With PBEsol, we obtain for cubic Al₂Fe (space group Fd3̄m, no. 227) a lattice parameter a of 10.81 Å.

With HSE06, we obtain for a (100)-oriented surface of tetragonal Ni₂PtFe (space group I4̄m2, no. 119) (7.3 Å thick film) a density of states N(E) averaged over approximately EF ± 0.2 eV of 0.219 states/eV per atom, a near-EF spin polarization of -23.21 % and a maximum site-projected spin moment of 3.529 μ_B.

Calculations on a (010)-oriented surface of orthorhombic HfSiC₂ (space group Pmc2₁, no. 26) (6.2 Å thick film) with evGW0@r2SCAN yield a computed minimum direct band gap of 1.808 eV.

Calculations on the Pᵢ⁰ defect in monoclinic AlIn₂P₃ (space group Pm, no. 6) (periodic cell with 24 atoms) with r2SCAN (remark: doubtful: the moment doesn't fit the electron count, so bands are partly filled on this k-mesh) yield a total spin magnetic moment of the cell of 0.778 μ_B and a maximum site-projected spin moment of 0.197 μ_B.

With r2SCAN+D3(BJ), we obtain for ZrMo3S7Cl (space group P1) (close pair) a density of states N(E) averaged over approximately EF ± 0.4 eV of 0.161 states/eV per atom and a pair interaction energy E_int (negative values indicate attraction) of 0.398 eV.

With LDA, we obtain for a neutral Se vacancy in La2AsSe (space group I41/amd) (32-atom cell) a density of states N(E) averaged over approximately EF ± 0.4 eV of 0.434 states/eV per atom.

Calculations on a (010)-oriented surface of monoclinic ZnCd₃S₃Se (space group Cm, no. 8) (4.1 Å thick film) with HLE16 yield an IP of 7.60 eV.

Calculations on the (001) surface of U2RhC2 (space group I4/mmm) (18.5 Å film) with PBEsol yield a net magnetic moment μ of 0.37 μB per atom.

With PBEsol, we obtain for a neutral H interstitial in SrPt3Ga2 (space group P6/mmm) (36-atom cell) a density of states N(E) averaged over approximately EF ± 0.4 eV of 0.290 states/eV per atom.

With LDA, we obtain for a (110)-oriented surface of orthorhombic Zn₂MgO₃ (space group C222₁, no. 20) (12.9 Å thick film) an electron affinity χ of 5.12 eV.

With rVV10, we obtain for As substituting for Te in Ga4TeS3 (space group P3m1) (1 in 4) (remark: doubtful) an energy of substitution of 0.21 eV.

With optB88-vdW, we obtain for a (010)-oriented surface of monoclinic TlHClBr (space group Cm, no. 8) (15.0 Å thick film) (remark: doubtful: it includes the strain energy of another functional's geometry) an E_surf of 0.16 J/m².

With LDA, we obtain for a (100)-oriented surface of tetragonal KHBr₂ (space group I4/mcm, no. 140) (3.6 Å thick film) an IP of 6.93 eV.

Calculations on the Al_{Co} defect (next to 4 Si) in tetragonal Co₄Y₂Si₃P (space group P4mm, no. 99) (1 out of 16) with PBEsol yield a lattice parameter a of 3.826 Å, a lattice parameter c of 9.641 Å, a doped-site bond distance d_avg, averaged over the 4 nearest neighbours of 2.392 Å and a relative change in mean atomic volume of 1.125 %.

Calculations on a (10-10) film of Sc6MnAs2 (about 12 Å thick (on the ordered crystal's own axes), with Ti for the outermost Sc) with HSE06 (remark: doubtful) yield a work function of 3.35 eV.

Calculations on a (112̄0)-oriented surface of hexagonal LuLaO₃ (space group P6₃/mmc, no. 194) (3.8 Å thick film) with r2SCAN yield an E_surf of 1.09 J/m².

Calculations on trigonal Si₃CGe₂ (space group P3m1, no. 156) with rSCAN yield a density of states N(E) averaged over approximately EF ± 0.4 eV of 0.123 states/eV per atom.

With HSE06, we obtain for a neutral Br vacancy (site 3 of 4) in a sheet of Nb3Br8 (33-atom cell) a density of states N(E) averaged over approximately EF ± 0.4 eV of 0.257 states/eV per atom.

Calculations on the Sn_{As} defect in trigonal Ca₂AsI (space group P3m1, no. 156) (Sn doping level: 25%) with r2SCAN yield a lattice parameter a of 4.491 Å, a lattice parameter c of 8.172 Å, a doped-site bond distance d_avg, averaged over the 6 nearest neighbours of 3.092 Å and a relative change in mean atomic volume of 3.307 %.

With PBEsol, we obtain for a (001)-oriented surface of orthorhombic ZnZr₂N (space group Cmcm, no. 63) (8.8 Å thick film) a work function of 3.53 eV.

Calculations on tetragonal Ir₄RuY₅ (space group P4/mmm, no. 123) with LDA (remark: doubtful) yield a density of states N(E) averaged over approximately EF ± 0.2 eV of 0.502 states/eV per atom.

Calculations on Ge substituting for B in RbZn2BO3Cl2 (space group R32) (1 in 4) with r2SCAN yield a total spin magnetic moment of the cell of 1 μ_B and a maximum site-projected spin moment of 0.123 μ_B.

Calculations on orthorhombic InZrSb₂ (space group Amm2, no. 38) with HSE06 yield a density of states N(E) averaged over approximately EF ± 0.4 eV of 0.273 states/eV per atom.

With r2SCAN+rVV10, we obtain for the Te_{V} defect in shcherbinaite (V₂O₅) (1 out of 8) a total spin magnetic moment of the cell of 1 μ_B and a maximum site-projected spin moment of 0.506 μ_B.